First-principles data

Task: estimate the harmonic transition-state theory on r²SCAN+rVV10//rev-vdW-DF2 result for the reaction Ru(cymene)(chd)* → Ru(cymene)* + chd* on Ru(0001) precovered with 5.0 H per nm² (1.59 nm² cell, chd: 1,3-cyclohexadiene, cymene: p-cymene) (remark: the same calculation in rev-vdW-DF2 missed its lab check on clean surfaces' barriers; the search may have missed a lower arrangement of the layer; the path may rise further; only an estimate, as no saddle converged; may be too fast, as any rise to the separated fragments isn't counted).
Answer: lg(k_fwd/s⁻¹) at 200 °C 0.9, lg(k_fwd/s⁻¹) at 300 °C 3.0 and lg(k_fwd/s⁻¹) at 400 °C 4.4

Q: What does harmonic transition-state theory on rev-vdW-DF2 give for the reaction MoO2Cl2* → MoO2Cl* + Cl* on Mo(321) precovered with 10.8 O per nm² (1.11 nm² cell) (remark: this method missed its lab check on clean surfaces' barriers; the layer rearranges into a higher form than its reference, and a lower one may exist; an adsorbed state may be short-lived; may be too fast, as any rise to the separated fragments isn't counted; further bonds break past the saddle)?
A: The lg(k_fwd/s⁻¹) at 200 °C is 11.0, the lg(k_fwd/s⁻¹) at 300 °C is 11.3 and the lg(k_fwd/s⁻¹) at 400 °C is 11.6.